orthorhombic ZrAuZn2 (#63) by DFT (r2SCAN) -> nearest neighbours (Zn–Zn) 2.45 Å, nearest neighbours (Au–Zn) 2.59 Å, nearest neighbours (Zr–Au) 2.87 Å
Ba2Cu4Te4O11Cl4 (P-1) by DFT (r2SCAN) -> distance to the next valence band of its spin 0.02 eV
YNiRu2C (P4/mmm) by DFT (r2SCAN) -> volume 13.6 Å³/atom
triclinic C3H7O8Yb (#2) by r2SCAN+rVV10 -> elastic constant (C24) -3.4 GPa, elastic constant (C25) -1.6 GPa, elastic constant (C26) 2.8 GPa, elastic constant (C34) -4.3 GPa, elastic constant (C35) -6.4 GPa, elastic constant (C36) 0.2 GPa
tetragonal HgMn(SCN)4 (#82) by DFT (r2SCAN) -> bulk modulus 9 GPa
CaGeSe2 (Pmc21) by DFT (r2SCAN) -> energy above hull 64 meV/atom, cohesive energy 3.97 eV/atom, density 4.69 g/cm³
orthorhombic Ba3Al2 (#65) by DFT (r2SCAN) -> net magnetic moment 0.04 μB/atom
Sr2BiZnO5 (Cmc21) by DFT (r2SCAN) -> formation energy -2.07 eV/atom
tetragonal tetrapalladium sulfide (#114) by DFT (r2SCAN) -> plasma frequency 2.63 eV, rms Fermi velocity 2.87 ×10⁵ m/s, resistivity times mean free path 21.5 ×10⁻¹⁶ Ω m², lowest plasma frequency 2.07 eV, highest plasma frequency 2.87 eV, resistivity times mean free path along best axis 18.2 ×10⁻¹⁶ Ω m²
tetragonal ZnMo8O10 (#80) by r2SCAN+U -> nearest neighbours (Zn–O) 1.93 Å, nearest neighbours (Mo–O) 2.06 Å
trigonal K9O2Br3F (#164) by r2SCAN+rVV10 -> field gradient Vzz (O) 0.04 ×10²¹ V/m², field gradient's asymmetry (O) 0.00, quadrupole coupling size (O) 0.025 MHz, highest NQR line (O) 0.007 MHz, field gradient Vzz (F) 0.03 ×10²¹ V/m²
monoclinic Ca2MgSn3Te6 (#12) by r2SCAN+rVV10 -> elastic constant (C11) 102 GPa, elastic constant (C12) 14.7 GPa, elastic constant (C13) 17.8 GPa, elastic constant (C22) 73.6 GPa, elastic constant (C23) 39.4 GPa, elastic constant (C33) 73.0 GPa
orthorhombic TaNb2B4 (#71) by DFT (r2SCAN) -> formation energy -0.82 eV/atom
Cs3AmF8 (I4/mmm) by DFT (r2SCAN) -> effective density of valence states at 300 K 6.7e+20 per cm³, distance to the next valence band of its spin 0.50 eV, distance to the valence top of the other spin 0.71 eV
tetragonal BaNiZn2Ga (#123) by DFT (r2SCAN) -> mean Bader charge (Ba) 1.09 e, mean Bader charge (Ni) -0.66 e, mean Bader charge (Zn) -0.12 e, mean Bader charge (Ga) -0.18 e
monoclinic Mo2AsS2 (#11) by DFT (r2SCAN) -> mean Bader charge (Mo) 1.06 e, mean Bader charge (As) -0.65 e, mean Bader charge (S) -0.74 e
orthorhombic Hf3Zr (#44) by DFT (r2SCAN) -> formation energy 0.01 eV/atom
cubic Ba2PuTaO6 (#225) by DFT (r2SCAN) -> sizes of spin moments (with spin-orbit coupling, Pu) 4.08 μB, net spin moment (with spin-orbit coupling) 4.84 μB per formula unit
orthorhombic Zr3Pt3In2Al (#38) by DFT (r2SCAN) -> states at Fermi level with spin-orbit coupling 0.24 per eV per atom
hexagonal ZrNiSb (#187) by DFT (r2SCAN) -> states at the Fermi level 0.75 per eV per atom
orthorhombic Ba2SrO3 (#71) by DFT (r2SCAN) -> bulk modulus 80 GPa
monoclinic SrPdPtBi2 (#11) by r2SCAN+rVV10 -> unscreened plasma energy of free electrons 3.76 eV, least unscreened plasma energy over polarisations 2.36 eV, lowest plasmon 11.27 eV, plasmonic quality −ε1/ε2 at 633 nm 0.25, sunlight absorbed by an opaque piece 42 %, daylight through a 10 nm film 39 %
orthorhombic CaPdAl4 (#63) by DFT (r2SCAN) -> permittivity at 633 nm (ε1) -6.7, permittivity at 633 nm (ε2) 25
monoclinic Na2CeSbSe4 (#10) by r2SCAN+rVV10 -> magnetisation 0.055 T
tetragonal Hf2TiRh (#123) by DFT (r2SCAN) -> states at the Fermi level 0.44 per eV per atom
monoclinic Na2SiO2(OH)2·5H2O (#4) by r2SCAN+rVV10 -> mean Bader charge (Na) 0.89 e, mean Bader charge (H) 0.63 e, mean Bader charge (Si) 3.31 e, mean Bader charge (O) -1.40 e
rhombohedral Ca7SeBr12 (#148) by r2SCAN+rVV10 -> mean electron effective mass 0.82 m_e
orthorhombic C10H18AuClCuN4O4 (#20) by r2SCAN+rVV10 -> mean Bader basin volume (Cl) 5.4 Å³
orthorhombic Y3RuZn (#69) by DFT (r2SCAN) -> interband ε2 (0.5 eV) 69, interband ε2 (0.75 eV) 46, interband ε2 (1 eV) 36, interband ε2 (1.25 eV) 27, interband ε2 (1.5 eV) 22, interband ε2 (2 eV) 18
trigonal Ca3Co2Cu2P4 (#164) by DFT (r2SCAN) -> nearest neighbours (Co–P) 2.17 Å, nearest neighbours (Cu–P) 2.24 Å, nearest neighbours (Ca–P) 2.91 Å
rhombohedral TlBa7(BO3)6 (#148) by DFT (r2SCAN) -> formation energy -2.78 eV/atom
HfTaAl2 (P4/mmm) by DFT (r2SCAN) -> wavelength (dip in reflectance) 450 nm, reflectance (dip in reflectance) 44 %